Calculated properties

According to RPBE, Hg solute atom in the Σ7 (321)/[-111] symmetric tilt GB in face-centred cubic Al (one solute per 1.19 nm² of boundary area) (remark: the same calculation in r2SCAN missed its lab check) has an E_seg at the most favorable segregation site, relative to a substitutional site in bulk Al (negative if bound) of -0.38 eV.